Computed values

Co2Ni (P-3m1, trigonal) / vdW-DF-C09 / density of electronic states g(E) within roughly 0.2 eV on either side of the Fermi level 0.984 states/eV per atom / mean Fermi velocity ⟨v_F⟩ 3.249 10⁵ m/s / spin polarization near E_F -67.08 % / maximum site-projected spin moment 1.594 μB
B2NAs (P3m1, trigonal), lattice parameters set to B2NP values / rev-vdW-DF2 / density of electronic states g(E) within roughly 0.2 eV on either side of the Fermi level 0.211 states/eV per atom
Pt3Se4Te2 (P3m1, trigonal) / DFT (LDA) / density of electronic states g(E) within roughly 0.2 eV on either side of the Fermi level 0.334 states/eV per atom
MoTaS2Se2 (P3m1) / PBE+D3(BJ) / density of electronic states g(E) within roughly 0.2 eV on either side of the Fermi level 0.435 states/eV per atom